First-principles data

CaZrTi2O7 (calcium zirconium titanium oxide) in C2, No. 5, P_O defect (site 3 of 4), substituted fraction x = 1/21
functional: DFT (LDA)
remark: doubtful
calculated widest gap near the Fermi level: 1.553 eV

In2MnTeO8 in Cmmm, Cd substituting for In, 1 in 4
functional: DFT (r2SCAN)
calculated widest gap near the Fermi level: 0.772 eV
calculated gap between filled and empty levels: 0.000 eV

PtSe2 (platinum selenide), Cl_Se defect in a sheet, 7.14% Cl substitution
functional: hybrid DFT (HSE06)
calculated widest gap near the Fermi level: 1.694 eV
calculated gap between filled and empty levels: 0.000 eV

Mg3CdSn2O8 in C2/m, In substituting for Sn, 1 in 4
functional: DFT (LDA)
calculated widest gap near the Fermi level: 1.423 eV
calculated gap between filled and empty levels: 0.000 eV

Cd3Sn3WO12 (cadmium tin tungsten oxide) in R3, No. 146, Cd_Sn⁰ defect, simulation box of 38 atoms
functional: r2SCAN+D3(BJ)
calculated widest gap near the Fermi level: 1.584 eV
calculated gap between filled and empty levels: 0.000 eV

MgSe4TeZn4 in Cm, No. 8
functional: SCAN+rVV10
calculated widest gap near the Fermi level: 1.624 eV
calculated gap between filled and empty levels: 1.624 eV

Sr6TiO8 (strontium titanium oxide) in Fm-3m, No. 225, K_Sr defect, substituted fraction x = 1/12
functional: DD-r2SCANH
remark: doubtful: the run may have ended in a false, metastable or unconverged electronic or spin state
calculated widest gap near the Fermi level: 4.211 eV
calculated gap between filled and empty levels: 0.000 eV
largest spin moment on one atom: 0.213 μB

HLaO in R-3m, No. 166, V_H⁰ defect, simulation box of 24 atoms
functional: DFT-PBEsol
calculated widest gap near the Fermi level: 2.168 eV
calculated gap between filled and empty levels: 0.367 eV

MgSeTe5Zn5 in P3m1, No. 156, V_Te⁰ defect (site 5 of 5), simulation box of 36 atoms
functional: PBE0-1/3
calculated widest gap near the Fermi level: 3.071 eV
calculated gap between filled and empty levels: 3.071 eV

alpha-AgGaO2 in R-3m, H substituting for O, 1 in 14
functional: DFT-PBEsol
calculated widest gap near the Fermi level: 1.146 eV
calculated gap between filled and empty levels: 0.000 eV
lab value: undoped AgGaO2 (α, delafossite, R-3m): band gap 2.38 eV

ScAgSn2Se4 (scandium silver tin selenide) in P2/m, No. 10, Au_Ag defect, substituted fraction x = 1/4
functional: M06-SX
remark: doubtful: the cells may differ in a second way, such as a distortion that only some of them made, so their differences needn't come from the stated change
calculated widest gap near the Fermi level: 0.933 eV
calculated gap between filled and empty levels: 0.933 eV

Cs2Pt3S4 in Fmmm, Cl substituting for S, 1 in 16
functional: HISS
remark: doubtful
calculated widest gap near the Fermi level: 1.139 eV

Ca5MnP4 (calcium manganese phosphide) in Cm, No. 8, V_Ca⁰ defect (site 5 of 5), simulation box of 30 atoms
functional: B1WC
remark: not the ground state
calculated widest gap near the Fermi level: 0.664 eV
calculated gap between filled and empty levels: 0.000 eV
net spin moment of the cell: 13 μB
largest spin moment on one atom: 4.205 μB

NiSe2 (nickel selenide), Br_Se defect in a sheet, 5.56% Br substitution
functional: HSEsol
calculated widest gap near the Fermi level: 0.271 eV
calculated gap between filled and empty levels: 0.271 eV
net spin moment of the cell: 1 μB
largest spin moment on one atom: 0.719 μB

Cd2ZnTe3 (cadmium zinc telluride) in Pm, No. 6
functional: evGW0@r2SCAN
calculated widest gap near the Fermi level: 1.706 eV
calculated gap between filled and empty levels: 1.706 eV

wolframite-type InO4V in P2/c, No. 13
functional: PBEsol+U
calculated widest gap near the Fermi level: 1.957 eV
calculated gap between filled and empty levels: 1.957 eV